DFT results

With r2SCAN, we obtain for BaMg2Bi2 (P-3m1) a computed bandgap energy of 1.07 eV.
Calculations on MnCrO4 (Cmcm) with PBE+U yield a computed bandgap energy of 1.90 eV.
Calculations on CsRbAu2 (Fm-3m) with HSE06 yield a computed bandgap energy of 0.77 eV.
With HSE06, we obtain for Sr2CrRuO6 (R-3) a computed bandgap energy of 2.17 eV.
With HSE06, we obtain for Ba2H4P2O6(HPO4) (P1) a computed bandgap energy of 7.64 eV.
With r2SCAN+U, we obtain for FeTi2VO7 (P2_1/c) a computed bandgap energy of 1.17 eV.
Calculations on Lu7Sc5O18 (Pm) with HSE06 yield a computed bandgap energy of 5.37 eV.
Calculations on PdPt2RhO6 (Cmmm) with HSE06 yield a computed bandgap energy of 1.26 eV.